Calculations on the transition state of the first step in aqueous-phase In-P cleavage of the InP model compound In(OH)2(H2O)-PH2 by H2O (4 further explicit waters, in pure water, hydrolysis; at this point: 3 H transfers) with B3LYP-D4/C-PCM yield a d(In–P) for the bond to the leaving group of 2.535 Å and an unsigned wavenumber of the imaginary mode of 1107 cm⁻¹.

With B3LYP-D4/C-PCM, we obtain for the intermediate in the aqueous oxidation of the In-P bond of InCl2(H2O)-PH2 (a cluster model of InP) by Br2 (3 further explicit waters, etchant at 1 mol/L, multistep oxidation; at this point: with the bond whole and no new group other than water on the metal after the oxidant has split) a d(In–P) for the bond to the leaving group of 2.774 Å.